DFT results

| formula | symmetry | theory | result |
|---|---|---|---|
| Mg1 O20 P4 V4 | P-1 | r²SCAN+U | V 3d orbital occupancy per atom 2.9; VBM-referenced center of mass of the occupied V 3d partial DOS -3.97 eV; P 3p orbital occupancy per atom 1.0; VBM-referenced center of mass of the occupied P 3p partial DOS -6.06 eV; O 2p orbital occupancy per atom 4.9; VBM-referenced center of mass of the occupied O 2p partial DOS -3.62 eV |
| Br8 Li3 Na5 | R-3m | DFT-r2SCAN | Br 4p orbital occupancy per atom 5.7; VBM-referenced center of mass of the occupied Br 4p partial DOS -0.99 eV |
| Ga4BiAs3 | P-43m | r²SCAN+rVV10 | Ga 4s orbital occupancy per atom 1.1; gallium 4s band centre (filled states only, Fermi level at zero) -7.04 eV; Ga 4p orbital occupancy per atom 1.9; Bi 6s orbital occupancy per atom 1.5; bismuth 6s band centre (filled states only, Fermi level at zero) -11.03 eV; Bi 6p orbital occupancy per atom 3.3 |
| Ba1 Cr1 La1 O6 Ti1 | F-43m | r²SCAN+U | Cr 3d orbital occupancy per atom 4.1; VBM-referenced center of mass of the occupied Cr 3d partial DOS -2.45 eV; Ti 3d orbital occupancy per atom 2.0; VBM-referenced center of mass of the occupied Ti 3d partial DOS -4.10 eV; O 2p orbital occupancy per atom 5.0; VBM-referenced center of mass of the occupied O 2p partial DOS -3.12 eV |
| Ti4 V9 | R-3m | DFT-r2SCAN | Ti 3d orbital occupancy per atom 2.9; titanium 3d band centre (filled states only, Fermi level at zero) -0.98 eV; V 3d orbital occupancy per atom 4.0; vanadium 3d band centre (filled states only, Fermi level at zero) -1.21 eV |
| Y3ScSi2 | Immm | DFT-r2SCAN | Y 4d orbital occupancy per atom 2.1; yttrium 4d band centre (filled states only, Fermi level at zero) -1.76 eV; Sc 3d orbital occupancy per atom 1.8; scandium 3d band centre (filled states only, Fermi level at zero) -1.48 eV; Si 3p orbital occupancy per atom 3.3; silicon 3p band centre (filled states only, Fermi level at zero) -2.15 eV |
| HfCo6Ga6 | Immm | DFT-r2SCAN | Hf 5d orbital occupancy per atom 3.2; hafnium 5d band centre (filled states only, Fermi level at zero) -2.93 eV; Co 3d orbital occupancy per atom 7.8; cobalt 3d band centre (filled states only, Fermi level at zero) -2.83 eV; Ga 4s orbital occupancy per atom 1.1; gallium 4s band centre (filled states only, Fermi level at zero) -7.19 eV |
| C₁₆H₂₄N₂NiO₁₀S₂ | P-1 | r²SCAN+rVV10 | C 2p orbital occupancy per atom 2.7; VBM-referenced center of mass of the occupied C 2p partial DOS -5.39 eV; O 2p orbital occupancy per atom 4.8; VBM-referenced center of mass of the occupied O 2p partial DOS -4.09 eV; S 3p orbital occupancy per atom 3.8; VBM-referenced center of mass of the occupied S 3p partial DOS -3.03 eV |
| Mg5 Zr3 | P4/mmm | DFT-r2SCAN | Zr 4d orbital occupancy per atom 3.2; zirconium 4d band centre (filled states only, Fermi level at zero) -1.46 eV |
| Ca4LaS5 | I4/mmm | DFT-r2SCAN | La 5d orbital occupancy per atom 2.2; La 4f orbital occupancy per atom 0.2; lanthanum 4f band centre (filled states only, Fermi level at zero) -3.46 eV; S 3p orbital occupancy per atom 5.2; sulfur 3p band centre (filled states only, Fermi level at zero) -4.36 eV |
| B7 Bi3 O12 | P-1 | DFT-r2SCAN | Bi 6s orbital occupancy per atom 1.9; VBM-referenced center of mass of the occupied Bi 6s partial DOS -10.54 eV; Bi 6p orbital occupancy per atom 2.4; VBM-referenced center of mass of the occupied Bi 6p partial DOS -2.55 eV; B 2p orbital occupancy per atom 1.1; VBM-referenced center of mass of the occupied B 2p partial DOS -7.83 eV |
| In1 La2 Sn2 | P4/mbm | DFT-r2SCAN | In 5p orbital occupancy per atom 1.9; indium 5p band centre (filled states only, Fermi level at zero) -2.38 eV; Sn 5s orbital occupancy per atom 1.3; tin 5s band centre (filled states only, Fermi level at zero) -7.42 eV; Sn 5p orbital occupancy per atom 2.7; tin 5p band centre (filled states only, Fermi level at zero) -2.30 eV |
| La2NiPt3Sn4 | P-4m2 | DFT-r2SCAN | La 5d orbital occupancy per atom 2.1; lanthanum 5d band centre (filled states only, Fermi level at zero) -2.41 eV; La 4f orbital occupancy per atom 0.2; lanthanum 4f band centre (filled states only, Fermi level at zero) -1.79 eV; Ni 3d orbital occupancy per atom 8.9; nickel 3d band centre (filled states only, Fermi level at zero) -1.48 eV |
| Mn2 Pd8 Te1 | C2/m | DFT-r2SCAN | Te 5p orbital occupancy per atom 3.9; tellurium 5p band centre (filled states only, Fermi level at zero) -5.27 eV |
| Ba4 F19 Zn6 | I23 | DFT-r2SCAN | Ba 5p orbital occupancy per atom 6.0; barium 5p band centre (filled states only, Fermi level at zero) -15.36 eV; Zn 3d orbital occupancy per atom 10; zinc 3d band centre (filled states only, Fermi level at zero) -8.90 eV; F 2p orbital occupancy per atom 5.7; fluorine 2p band centre (filled states only, Fermi level at zero) -8.36 eV |
| Cs4RbCl5 | Immm | r²SCAN+rVV10 | Cs 5p orbital occupancy per atom 6.0; VBM-referenced center of mass of the occupied Cs 5p partial DOS -5.80 eV; Rb 4p orbital occupancy per atom 6.0; VBM-referenced center of mass of the occupied Rb 4p partial DOS -8.35 eV; Cl 3p orbital occupancy per atom 5.8; VBM-referenced center of mass of the occupied Cl 3p partial DOS -0.29 eV |
| Co3 Sc2 Zn1 | R-3m | DFT-r2SCAN | Sc 3d orbital occupancy per atom 2.0; scandium 3d band centre (filled states only, Fermi level at zero) -2.04 eV; Co 3d orbital occupancy per atom 7.8; cobalt 3d band centre (filled states only, Fermi level at zero) -2.59 eV; Zn 3d orbital occupancy per atom 9.9; zinc 3d band centre (filled states only, Fermi level at zero) -7.53 eV |
| As2 Pd1 Zr2 | P6₃/mmc | DFT-r2SCAN | As 4p orbital occupancy per atom 3.8; arsenic 4p band centre (filled states only, Fermi level at zero) -4.29 eV |
| Rh1 Ta1 Zn1 | P6₃/mmc | DFT-r2SCAN | Ta 5d orbital occupancy per atom 4.2; tantalum 5d band centre (filled states only, Fermi level at zero) -2.47 eV; Rh 4d orbital occupancy per atom 8.5; rhodium 4d band centre (filled states only, Fermi level at zero) -2.69 eV; Zn 3d orbital occupancy per atom 9.9; zinc 3d band centre (filled states only, Fermi level at zero) -7.24 eV |
| Au1 Ca6 Zn5 | Cmmm | DFT-r2SCAN | Au 5d orbital occupancy per atom 9.8; gold 5d band centre (filled states only, Fermi level at zero) -4.60 eV; Zn 3d orbital occupancy per atom 10; zinc 3d band centre (filled states only, Fermi level at zero) -7.18 eV |
| C₁₀H₁₂IN₃ | P-1 | r²SCAN+rVV10 | I 5p orbital occupancy per atom 5.7; VBM-referenced center of mass of the occupied I 5p partial DOS -0.12 eV |
| KMnF₄·H₂O | C2/c | r²SCAN+U | H 1s orbital occupancy per atom 0.3; VBM-referenced center of mass of the occupied H 1s partial DOS -7.58 eV; F 2p orbital occupancy per atom 5.7; VBM-referenced center of mass of the occupied F 2p partial DOS -3.71 eV |
| Bi1 F6 Mn1 Na1 | P-31c | r²SCAN+U | Bi 6s orbital occupancy per atom 1.9; VBM-referenced center of mass of the occupied Bi 6s partial DOS -8.52 eV; Bi 6p orbital occupancy per atom 0.9; VBM-referenced center of mass of the occupied Bi 6p partial DOS -5.48 eV; Mn 3d orbital occupancy per atom 5.1; VBM-referenced center of mass of the occupied Mn 3d partial DOS -1.72 eV |
| Ga1 Ir2 Ti8 | C2/m | DFT-r2SCAN | Ti 3d orbital occupancy per atom 2.9; titanium 3d band centre (filled states only, Fermi level at zero) -1.61 eV; Ir 5d orbital occupancy per atom 7.9; iridium 5d band centre (filled states only, Fermi level at zero) -3.68 eV; Ga 4s orbital occupancy per atom 1.2; gallium 4s band centre (filled states only, Fermi level at zero) -7.08 eV |
| Ag1 In1 La1 Mg1 | F-43m | DFT-r2SCAN | La 5d orbital occupancy per atom 2.7; lanthanum 5d band centre (filled states only, Fermi level at zero) -2.16 eV; La 4f orbital occupancy per atom 0.1; lanthanum 4f band centre (filled states only, Fermi level at zero) -1.60 eV; Ag 4d orbital occupancy per atom 9.8; silver 4d band centre (filled states only, Fermi level at zero) -4.98 eV |
| As4 La2 Pd3 Ru1 | P-4m2 | DFT-r2SCAN | Pd 4d orbital occupancy per atom 9.2; palladium 4d band centre (filled states only, Fermi level at zero) -3.86 eV; As 4s orbital occupancy per atom 1.6; arsenic 4s band centre (filled states only, Fermi level at zero) -11.63 eV; As 4p orbital occupancy per atom 3.5; arsenic 4p band centre (filled states only, Fermi level at zero) -4.04 eV |
| Co3 La2 O9 Sr1 | P-1 | r²SCAN+U | La 5d orbital occupancy per atom 1.1; lanthanum 5d band centre (filled states only, Fermi level at zero) -3.08 eV; La 4f orbital occupancy per atom 0.2; lanthanum 4f band centre (filled states only, Fermi level at zero) -2.10 eV; Co 3d orbital occupancy per atom 7.0; cobalt 3d band centre (filled states only, Fermi level at zero) -3.64 eV |
| Au1 Ca2 Zn1 | Amm2 | DFT-r2SCAN | Au 5d orbital occupancy per atom 9.8; gold 5d band centre (filled states only, Fermi level at zero) -4.88 eV; Zn 3d orbital occupancy per atom 10; zinc 3d band centre (filled states only, Fermi level at zero) -7.51 eV |
| Ge2 Pd8 Sb1 | C2/m | DFT-r2SCAN | Pd 4d orbital occupancy per atom 9.3; palladium 4d band centre (filled states only, Fermi level at zero) -3.03 eV; Ge 4s orbital occupancy per atom 1.4; germanium 4s band centre (filled states only, Fermi level at zero) -9.53 eV; Ge 4p orbital occupancy per atom 2.7; germanium 4p band centre (filled states only, Fermi level at zero) -4.39 eV |
| Li1 S3 Sm1 Sr1 | C2/m | DFT-r2SCAN | Sm 5d orbital occupancy per atom 1.9; S 3p orbital occupancy per atom 5.1; VBM-referenced center of mass of the occupied S 3p partial DOS -1.61 eV |
| B33 ZrNi | - | DFT-r2SCAN | Zr 4d orbital occupancy per atom 3.1; zirconium 4d band centre (filled states only, Fermi level at zero) -2.26 eV; Ni 3d orbital occupancy per atom 8.8; nickel 3d band centre (filled states only, Fermi level at zero) -2.42 eV |
| Mo1 Ti6 V2 | P-1 | DFT-r2SCAN | Ti 3d orbital occupancy per atom 2.9; titanium 3d band centre (filled states only, Fermi level at zero) -1.29 eV; V 3d orbital occupancy per atom 3.9; vanadium 3d band centre (filled states only, Fermi level at zero) -1.35 eV; Mo 4d orbital occupancy per atom 5.5; molybdenum 4d band centre (filled states only, Fermi level at zero) -1.81 eV |